CsNaWCl6 (P312) by SevenNet-0 (machine-learned potential) => volume 35 A^3/atom